Calculations on a Fe(Pb) center in beta-PbO2 (P42/mnm) (1 out of 8) with PBEsol (remark: doubtful: the moment doesn't fit the electron count, so bands are partly filled on this k-mesh) yield a total magnetization of the cell of 2.741 μ_B and a largest local magnetic moment (spin contribution) of 2.235 μ_B.
Calculations on Mo1 Ta1 (C2/m) with HISS yield a computed bandgap energy of 0.00 eV.
Calculations on an In(Al) center in Al1 Fe1 Ga4 (I4/mcm) (1 out of 4) with r²SCAN yield a mean density of states in a window of roughly ±0.4 eV centred on EF of 0.407 states/eV per atom.
Calculations on a Si(C) center (site 2 of 2) in Ba1 C2 Ca1 O6 (P21/m) (1 out of 8) with HSE06 yield a computed maximum gap around the Fermi energy of 6.485 eV and a computed energy gap between occupied and unoccupied states of 6.485 eV.
Calculations on Zr3Ti2NbSn2Pb (Amm2) with r²SCAN yield a ΔHf of -0.37 eV atom⁻¹.
Calculations on Ga4 Pt3 Ru1 Y2 (P-4m2) with PBEsol yield a lattice parameter along the a axis of 4.222 Å and a c-axis length of 10.08 Å.
With r2SCAN+rVV10, we obtain for a Te(P) center in Al2 As3 In2 P1 (P-4m2) (1 out of 4) a computed maximum gap around the Fermi energy of 1.288 eV and a computed energy gap between occupied and unoccupied states of 0.000 eV.
Calculations on a Fe(Ti) center in 1T-TiS2 (25% Fe doping) with HLE17 yield a total magnetization of the cell of 2.086 μ_B and a largest local magnetic moment (spin contribution) of 2.631 μ_B.
Calculations on a neutral Bi-on-Se antisite in Bi4Se2S (R-3m) (28-atom cell) with r²SCAN yield a mean density of states in a window of roughly ±0.4 eV centred on EF of 0.198 states/eV per atom.
Calculations on Zn substituting for Fe in MnFeSi2 (P4/mmm) (1 in 8) with r²SCAN yield a mean density of states in a window of roughly ±0.4 eV centred on EF of 0.608 states/eV per atom.
Calculations on a Te(Se) center (5-fold site) in Ca1 Se4 Y2 (P2/m) (1 out of 16) with DD-RSH-CAM yield a computed maximum gap around the Fermi energy of 2.373 eV and a computed energy gap between occupied and unoccupied states of 2.373 eV.
Calculations on the (010) surface of Al2SSe2 (Imm2) (11.3 Å film) with HISS yield a computed bandgap energy of 3.86 eV.
With PBEsol+DMFT, we obtain for a (110) film of HfFeRhAl (about 9 Å thick) a largest long-lived d-shell local moment in the paramagnetic state of 1.023 μ_B, a largest instantaneous d-shell magnetic moment of 1.969 μ_B and a quasiparticle mass enhancement of 1.720.
Calculations on a neutral P vacancy (site 6 of 6) in In8P6AsSb (Pm) (32-atom cell) with HSE06 yield a computed energy gap between occupied and unoccupied states of 0.000 eV.
Calculations on Ag2 Al8 Cu2 Ni3 Pt1 (Fmm2) with r²SCAN yield a mass per unit volume of 7.024 g/cm^3, a mean nearest-neighbour (NN) spacing of 2.509 Å, a lattice parameter along the a axis of 7.605 Å, a cell parameter along the b axis of 7.614 Å, a c-axis length of 15.18 Å and an average distance from Pt to its 12 nearest neighbors of 2.713 Å.
With AM05, we obtain for a P(S) center in C1 N1 Na1 S1 (Pnma) (1 out of 8) a total magnetization of the cell of 1 μ_B and a largest local magnetic moment (spin contribution) of 0.313 μ_B.
With r2SCAN+D3(BJ), we obtain for Al5GaTe6 (Cm) an incompressibility of 25 GPa.
With PBEsol, we obtain for La3 Mg4 Sc1 (P4/mmm) a mean density of states in a window of roughly ±0.4 eV centred on EF of 1.050 states/eV per atom.
Calculations on a Na(Sb) center in Sb2 Sn1 Te4 (R-3m) (1 out of 8) with HSE06 (remark: doubtful: it includes the strain energy of another functional's geometry) yield a substitution energy E_sub of -0.83 eV.
Calculations on Ag4 Pt5 (I4/mmm) with r²SCAN yield a ΔHf of 0.02 eV atom⁻¹.
Calculations on Co1 Li17 O18 (R3m) (pair in the far arrangement) with Hartree-Fock (remark: doubtful: it includes the strain energy of another functional's geometry) yield a binding energy Eb of the defect pair (negative for attraction) of -3.263 eV.
With optB88-vdW, we obtain for a Ga(Zn) center (next to 6 La and 3 Mg) in La1 Mg1 Zn1 (P31m) (1 out of 9) a mean density of states in a window of roughly ±0.4 eV centred on EF of 0.847 states/eV per atom.
With BLYP, we obtain for a Pb(Ga) center in Ga3 Ge2 O14 Sr3 Ta1 (P321) (1 out of 6) a computed energy gap between occupied and unoccupied states of 0.104 eV.
Calculations on an Al4 Ta1 Ti1(010) slab (Cmcm) (slab thickness = 6.1 Å) with PBEsol yield a computed bandgap energy of 0.00 eV.